Computed values

[HSE06 on r2SCAN geometries] a-InGaZnO (In:Ga:Zn = 4:1:1), O atom (bonded to 3 In; 2.76 Å from the defect) at an O vacancy (charge +2; the missing O was bonded to 4 In; nearest metals In at 2.2 Å, In at 2.4 Å, In at 2.5 Å, In at 2.7 Å and In at 3.6 Å) (remark: such values missed their lab check; a learned potential made the glass): ¹⁷O quadrupole coupling constant (C_Q) = 4.23 MHz
[r2SCAN meta-GGA] tungsten monocarbide (WC) in P-6m2, No. 187, structure type WC, [0001] tensile test at a constant 8 GPa confining pressure, otherwise relaxed, stress and strain zeroed after hydrostatic loading (remark: past the first instability in r2SCAN): lowest phonon frequency at 15% tensile strain (small-supercell wavevectors, translational modes excluded, negative if imaginary) = -7.57 THz, lowest phonon frequency at 22.5% tensile strain (small-supercell wavevectors, translational modes excluded, negative if imaginary) = -11.11 THz
[DFT (PBEsol)] hydroxylated α-Al2O3(1-102), with 4.1 terminal OH and 4.1 bridging OH per nm², band of the Al-O stretch of OH bonded to Al (5 modes per cell), 1.2 nm² cell (remark: not checked against measurements; rough, from few k-points): absolute IR intensity A per cell (E ∥ surface, both directions summed) = 720 km/mol
[HSE06 on r2SCAN+rVV10 geometries] Gd-doped m-HfO₂ (P21/c), 6.25 cat% Gd, with 1.56% compensating O vacancies, +3% biaxial strain relative to the polar phase's (001) plane, lowest-energy orientation for this phase, one Hf₃₀Gd₂O₆₃ SQS cell (remark: not checked against measurements; 4f levels left out): HOMO offset relative to the polar Pca2_1 film, with levels aligned at the anions = 0.08 eV, CBM relative to the polar Pca21 film's CBM, anion-aligned = 0.57 eV
[r2SCAN molecular dynamics] aluminium antimonide (AlSb) in F-43m, No. 216, lattice Al atom given an initial recoil energy, 144-atom simulation box at 0 K, 4 bonded Sb neighbours, knock-on along [-1 -0.72 0.65] at 11° to the direction towards one of them, Sb atom 2.6 Å forward along the recoil axis and 0.5 Å off it (remark: not checked against measurements; from the kinematics of one head-on collision with a free atom): lowest Xe ion impact energy that can deliver the threshold recoil for any residual damage = 31.8 eV, minimum incident electron energy to transfer the threshold displacement energy (any surviving defect) = 187 keV
[DFT (PBEsol)] low-cristobalite SiO₂(101) (single-silanol coverage: 4.9 nm⁻²), band of the O-H stretch of OH bonded to Si (one mode per cell) at the reacting site before the step O-SiMe3* + BCl3 → O-BCl2* + SiMe3Cl (earlier: SiMe3(NMe2) binds at O-H and loses NMe2 as HNMe2), in-plane cell area of 1.6 nm²: avg. bond length (stretching bonds) = 0.975 Å
[rev-vdW-DF2] a bilayer of GaSe-type Ga2SSe (S-Ga-Ga-Se from the bottom) on PtSe2 in AbC CbbC stacking, sites lettered from the bottom, anions in capitals, strained to a common lattice (remark: not checked against measurements): change in electrostatic potential from the bottom vacuum to the top vacuum = 329.0 mV
[ωB97M-V/SMD//B3LYP-D4] the aqueous cleavage of the Si-Ge bond of Si(GeH3)(OH)2-GeH3 (a cluster model of SiGe) by HF2⁻, 1 further explicit water, etchant at 1 mol/L, associative path (remark: this method missed its lab check; with so few waters the separated reactants lie too high, so the etchant seems too reactive): electronic energy change on forming the reactant complex from the isolated reactants = -49.8 kJ mol⁻¹, electronic energy of TS1 (Si–F bond formation) relative to the isolated reactants = -15.9 kJ mol⁻¹, electronic energy of adduct IM1 with respect to the separated reactants = -38.5 kJ mol⁻¹, electronic energy change from the isolated reactants to transition state 2 (Si-Ge bond dissociation) = -23.3 kJ mol⁻¹, electronic energy of the post-cleavage intermediate Int2 (new ligand on the central atom) relative to the separated-reactant asymptote = -35.7 kJ mol⁻¹, electronic energy of the third transition state (2 hydrogen transfers) with respect to the isolated reactants = -26.7 kJ mol⁻¹
[LAK on r2SCAN geometries] amorphous ternary oxide containing gallium and zinc in a mole ratio of 1 to 2, Zn atom (bonded to 4 O at 1.90 to 2.20 Å), non-defective cell, melt-quench realization 3 (remark: such values missed their lab check; a learned potential made the glass): C_Q (e²qQ/h) of ⁶⁷Zn = 21.7 MHz
[r2SCAN meta-GGA] cubic yttrium sesquioxide in Ia-3, No. 206, (Si_Y + Ge_Y) complex, charge-state-specific ground-state geometry (remark: not checked against measurements): Ω_rel for q = -2 with E_F at the valence-band maximum = 4.2 Å3, relaxation volume (charge state -2, electron reservoir at the CBM) = -4.5 Å3, (dE_f/dε_∥)_min over orientations, (001) biaxial strain, tension positive, q = -2, E_F = E_VBM = -52 meV/%, max. slope of formation energy vs. (001) biaxial tensile strain across orientational variants of the defect, q = -2, E_F = VBM = -32 meV/%, minimum ∂E_form/∂ε over orientations, uniaxial tension along [110] with lateral relaxation, charge state -2, Fermi level at E_v = -99 meV/%, formation energy change per unit tensile strain under [110] uniaxial stress, highest value over orientations, q = -2, E_F at the valence band maximum = 57 meV/%
[ωB97X-D3(BJ)] gaseous RhH(PH2)Cl(CO): molecular dipole moment = 3.31 D
[HSE06 hybrid DFT] ferroelectric orthorhombic hafnium(IV) oxide, (Zr_Hf + Si_Hf) complex, charge +1, spin 1/2, about C1 symmetry, nucleus: Zr with 7 O at 2.00 to 2.71 Å, part of the defect, 2.71 Å from the atom with the most spin (remark: the isotropic part is numerically unsure by about 3 MHz; the electron may be partly the host's own; the isotropic part lacks core polarization): ⁹¹Zr principal hyperfine coupling constant of smallest magnitude = 1.48 MHz, zirconium-91 principal hyperfine coupling (intermediate in magnitude) = 2.78 MHz, largest-magnitude principal value of the ⁹¹Zr hyperfine tensor = 2.83 MHz
[r2SCAN meta-GGA] Al_Si defect near the interface of SiO₂ with the polar faces of Al₀.₂₅Ga₀.₇₅N, 1.9 Å inside the a-SiO₂ layer, measured from interface 2 with the N-face (000-1) of Al₀.₂₅Ga₀.₇₅N, site bonded to 1 N atoms and 3 O atoms (remark: one site in one model; includes a wider rearrangement of the stack; involves a charge at which the stack's own anions bond to each other; the same calculation in HSE06 missed its lab check): ε(+1/0) − E_VBM, Al₀.₂₅Ga₀.₇₅N = 0.26 eV
[binary-encounter-Bethe (BEB) theory on G0W0 levels//ωB97X-D3(BJ)] gaseous B(NMe2)2, name: bis(dimethylamido)boron (remark: not checked against measurements): Maxwellian electron-impact ionization rate coefficient at T_e = 2 eV = 9.5e-16 m³/s, Maxwellian electron-impact ionization rate coefficient at T_e = 3 eV = 5.5e-15 m³/s, Maxwellian electron-impact ionization rate coefficient at T_e = 5 eV = 2.9e-14 m³/s, Maxwellian electron-impact ionization rate coefficient at T_e = 10 eV = 1.4e-13 m³/s
[r2SCAN meta-GGA] Σ7 (0001) twist grain boundary in hcp Hf (remark: this method missed its lab check; may include another fault beside the boundary): specific grain boundary energy = 0.464 J/m2, areal excess volume = 0.11 Å
[RPBE//rev-vdW-DF2] reaction Ru(tmm)(CO)3* → Ru(CO)3* + tmm* on Al-terminated RuAl(100) precovered with 5.0 C2H5 per nm², 1.61 nm² cell, tmm: trimethylenemethane (remark: DFT didn't follow the whole path): transition-state energy referenced to the vapor-phase reactant = 4.20 eV
[DFT-LDA] (Mg, Zr) co-doped layered hexagonal AlN with 16.7% Mg and 16.7% Zr on the cation sites, layers held flat, pinned to the wurtzite polymorph's (0001) surface mesh, biaxial in-plane strain of -1%, cation disorder from a single Al₃₂Mg₈Zr₈N₄₈ SQS (remark: not checked against measurements): unit-cell parameter a = 3.194 Å, c = 4.524 Å
[r2SCAN+rVV10//rev-vdW-DF2] the reaction CH3CH2I* → CH2CH2I* + H* on Mo(110) precovered with 2.9 (CH3)3CN per nm², 1.75 nm² cell (remark: the same calculation in rev-vdW-DF2 missed its lab check on clean surfaces' barriers; the barrier may be too high, as the path starts above the reactants' lowest state; the path may rise further; only an estimate, as no saddle converged; further bonds break past the saddle): barrier height from the adsorbed reactant to the transition state = 0.76 eV
[RPBE//rev-vdW-DF2] reaction Ir(EtCp)(cod)* → Ir(EtCp)* + cod* on Ir(211) precovered with 7.7 CO per nm², 1.82 nm² cell, cod: 1,5-cyclooctadiene (remark: the path may rise further; only an estimate, as no saddle converged; the reactant is unbound in this method, so this means little): barrier height from the adsorbed reactant to the transition state = 4.62 eV
[PBEsol on HSE06 geometries] germanium (Ge), Cr_Ge center, at the measured lattice, charge 0, spin 1, about Td symmetry, nucleus: Cr with 4 Ge at 2.47 to 2.48 Å, part of the defect and with the most spin (remark: may be spin-contaminated): N↑ − N↓ in the atom's Voronoi cell = 2.936 electrons
[B3LYP-D4/C-PCM] splitting of the Si–Br bond in Si(SiH₃)₃–Br (a cluster mimicking Si after halogen-based etching) by molecular water under aqueous conditions, associative pathway in pure water, 4 extra explicit H2O (remark: this method missed its lab check; rough, as its top isn't a saddle): free energy difference at 25 °C between the two points that fix the ωB97M-V barrier (upper minus lower) = 46.2 kJ mol⁻¹
[rev-vdW-DF2] the reaction SiH3N(CH3)2* → SiH2N(CH3)2* + H* on Si-terminated C54-TiSi2(111) precovered with 10.3 Cl per nm², 1.36 nm² cell (remark: this method missed its lab check on clean surfaces' barriers; the surface itself rearranges; the layer rearranges into a lower form than its reference; it may split as it lands; the layer has a lower arrangement that the search missed; counts from the reactant's rearranged layer; the top may be too high, as its layer is in a higher form than the reactant's; may include a further rebuilding of the surface): barrier height from the adsorbed reactant to the transition state = 1.44 eV
[ωB97X-D3(BJ)] the reactant complex of the gas-phase ligand exchange Ni(acac)2 + Al(CH3)2Cl → Ni(acac)Cl + Al(acac)(CH3)2, triplet; acac: acetylacetonate: distance between the Ni and O atoms whose bond is broken in the reaction = 2.00 Å, MBO of the Ni–O bond that breaks in the reaction = 0.73, distance between the Al and Cl atoms whose bond is broken in the reaction = 2.15 Å, MBO of the Al–Cl bond that breaks in the reaction = 1.06, Ni–Cl distance (bond formed in the reaction) = 4.45 Å, Ni-Cl Mayer bond order (bond formed by the reaction) = 0.00
[r2SCAN meta-GGA] amorphous In-Zn oxide (In:Zn = 1:2), Zn atom (bonded to 4 O; 3.18 Å from the defect) at interstitial H (charge +1; as a hydroxyl; nearest metals Zn at 2.4 Å, Zn at 2.5 Å, In at 2.7 Å, In at 2.7 Å and Zn at 3.0 Å) (remark: not checked against measurements; a learned potential made the glass; without the cell's charged background, about 0.2 eV higher per unit of positive charge; with the core hole its sign may differ): Zn 1s binding energy shift in the initial-state approximation, relative to the Zn mean in the pristine film = 0.02 eV, Zn 1s BE shift (initial state only, same atom, defective minus pristine) = 0.05 eV